DFT results

PaHfCo₂ in I4/mmm, tetragonal
functional: r²SCAN
maximum local magnetic moment: 1.39 μ_B
spontaneous magnetization: 0.00 T
absolute spin polarisation at the Fermi level: 0.00 %
lowest energy among non-FM spin configurations, referenced to FM: -15 meV per magnetic atom

Y₉In₃N₂ in P3̄m1, trigonal
functional: r²SCAN
remark: the magnetic order is undecided
maximum local magnetic moment: 0.08 μ_B
spontaneous magnetization: 0.06 T
absolute spin polarisation at the Fermi level: 30 %

Mn3Cr3O8 in C2/m
functional: r2SCAN+U
maximum local magnetic moment: 3.97 μ_B
spontaneous magnetization: 0.23 T
lowest energy among non-FM spin configurations, referenced to FM: -26 meV per magnetic atom

BaMo2(PO4)3 in Cc
functional: r2SCAN+U
maximum local magnetic moment: 1.73 μ_B
spontaneous magnetization: 0.00 T
lowest energy among non-FM spin configurations, referenced to FM: -2.6 meV per magnetic atom

VRh₂ in Cmcm, orthorhombic
functional: r²SCAN
maximum local magnetic moment: 0.87 μ_B
spontaneous magnetization: 0.14 T
absolute spin polarisation at the Fermi level: 11 %
lowest energy among non-FM spin configurations, referenced to FM: 11 meV per magnetic atom

MnAlSbO₅ in Pbam, orthorhombic
functional: r2SCAN+U
maximum local magnetic moment: 2.53 μ_B
spontaneous magnetization: 0.00 T
lowest energy among non-FM spin configurations, referenced to FM: -17 meV per magnetic atom

Hf₂TiTe₂ in I4/mmm, tetragonal
functional: optB86b-vdW
remark: the magnetic order is undecided
maximum local magnetic moment: 0.46 μ_B
spontaneous magnetization: 0.00 T
absolute spin polarisation at the Fermi level: 0.00 %
lowest energy among non-FM spin configurations, referenced to FM: -4 meV per magnetic atom

Co(VO)₂(PO₄)₂ in P2₁/c, monoclinic
functional: r2SCAN+U
maximum local magnetic moment: 2.61 μ_B
spontaneous magnetization: 0.00 T
lowest energy among non-FM spin configurations, referenced to FM: -2 meV per magnetic atom

CeZnGe in P6₃/mmc, hexagonal
functional: r²SCAN
remark: the magnetic order is undecided
maximum local magnetic moment: 1.05 μ_B
spontaneous magnetization: 0.00 T
absolute spin polarisation at the Fermi level: 0.00 %
lowest energy among non-FM spin configurations, referenced to FM: 0.0 meV per magnetic atom

TiMn₂Ga₅ in I4/mmm, tetragonal
functional: r²SCAN
maximum local magnetic moment: 3.14 μ_B
spontaneous magnetization: 0.59 T
absolute spin polarisation at the Fermi level: 20 %
lowest energy among non-FM spin configurations, referenced to FM: 14 meV per magnetic atom

Co₅Si₃ in P6₃/mcm, hexagonal
functional: r²SCAN
maximum local magnetic moment: 1.06 μ_B
spontaneous magnetization: 0.63 T
absolute spin polarisation at the Fermi level: 53 %
lowest energy among non-FM spin configurations, referenced to FM: 31 meV per magnetic atom

Ac₅Sn₄ in Cmce, orthorhombic
functional: r²SCAN
maximum local magnetic moment: 0.09 μ_B
spontaneous magnetization: 0.03 T
absolute spin polarisation at the Fermi level: 36 %

TbFe₂B₂ in I4/mmm, tetragonal
functional: r²SCAN
remark: 4f moments left out; the magnetic order is undecided
maximum local magnetic moment: 1.63 μ_B
spontaneous magnetization: 0.00 T
absolute spin polarisation at the Fermi level: 0.00 %
lowest energy among non-FM spin configurations, referenced to FM: 0.0 meV per magnetic atom

CoIn4 in Im-3m
functional: r2SCAN+rVV10
maximum local magnetic moment: 1.26 μ_B
spontaneous magnetization: 0.13 T
absolute spin polarisation at the Fermi level: 2 %
lowest energy among non-FM spin configurations, referenced to FM: 112 meV per magnetic atom

Mg3VO4 in P2/c
functional: r2SCAN+U
maximum local magnetic moment: 2.20 μ_B
spontaneous magnetization: 0.00 T
lowest energy among non-FM spin configurations, referenced to FM: -144 meV per magnetic atom

Mg₂Mn₃O₈ in P6₃mc, hexagonal
functional: r2SCAN+U
maximum local magnetic moment: 2.61 μ_B
spontaneous magnetization: 0.79 T
lowest energy among non-FM spin configurations, referenced to FM: 1 meV per magnetic atom

Dy₃Al₄ in Immm, orthorhombic
functional: r²SCAN
remark: 4f moments left out; the magnetic order is undecided
maximum local magnetic moment: 0.18 μ_B
spontaneous magnetization: 0.07 T
absolute spin polarisation at the Fermi level: 23 %
lowest energy among non-FM spin configurations, referenced to FM: 1 meV per magnetic atom

Ca5Sn3O in I4/mcm
functional: r²SCAN
remark: the magnetic order is undecided
maximum local magnetic moment: 0.06 μ_B
spontaneous magnetization: 0.02 T
absolute spin polarisation at the Fermi level: 28 %
lowest energy among non-FM spin configurations, referenced to FM: 1 meV per magnetic atom

Mn₃Co in Cmcm, orthorhombic
functional: r²SCAN
maximum local magnetic moment: 3.59 μ_B
spontaneous magnetization: 1.01 T
absolute spin polarisation at the Fermi level: 6 %
lowest energy among non-FM spin configurations, referenced to FM: -245 meV per magnetic atom

CsFe₂As₂ in I4/mmm, tetragonal
functional: r²SCAN
maximum local magnetic moment: 2.97 μ_B
spontaneous magnetization: 0.00 T
lowest energy among non-FM spin configurations, referenced to FM: -418 meV per magnetic atom

HoFeCo in Imma, orthorhombic
functional: r2SCAN+rVV10
remark: 4f moments left out
maximum local magnetic moment: 2.65 μ_B
spontaneous magnetization: 0.78 T
absolute spin polarisation at the Fermi level: 40 %
lowest energy among non-FM spin configurations, referenced to FM: 132 meV per magnetic atom

Pt2NiGe in P4/mmm
functional: r²SCAN
maximum local magnetic moment: 0.58 μ_B
spontaneous magnetization: 0.00 T
absolute spin polarisation at the Fermi level: 0.00 %
lowest energy among non-FM spin configurations, referenced to FM: -24 meV per magnetic atom

PaZnGa in P6₃/mmc, hexagonal
functional: r²SCAN
remark: the magnetic order is undecided
maximum local magnetic moment: 0.63 μ_B
spontaneous magnetization: 0.00 T
absolute spin polarisation at the Fermi level: 0.00 %
lowest energy among non-FM spin configurations, referenced to FM: -5 meV per magnetic atom

LuMn2 in Cmcm
functional: r²SCAN
maximum local magnetic moment: 3.57 μ_B
spontaneous magnetization: 0.01 T
absolute spin polarisation at the Fermi level: 28 %